Computed values

At the GGA-PBEsol level, Fe17NiGa6 in C2, #5 shows a DOS within ~0.4 eV of E_F of 0.805 states/eV per atom, a spin polarisation of the electronic states near the Fermi level of -12.82 % and a highest spin moment of any atom of 2.267 μ_B.
At the r²SCAN level, Ta_Hf in HfNi2ZnAl4 in I4/mmm, #139 (1 in every 4 substituted) shows a DOS within ~0.4 eV of E_F of 0.346 states/eV per atom.